1. Pt₂SnGeO₂ in Pc, #7, superlattice, 1/1 stacking: HSE mean nearest-neighbour distance of Ge 1.821 Å, mean nearest-neighbour distance of Sn 2.034 Å